First-principles data

Crystal  Symmetry  Theory  Remark  Result
trigonal ordered InP0.5As0.5  P3m1  r2SCAN  without LO-TO splitting  highest zone-center phonon 329 cm⁻¹
orthorhombic C2GePb3  Imm2  MACE-MPA-0 (machine-learned potential)  -  bulk modulus 60 GPa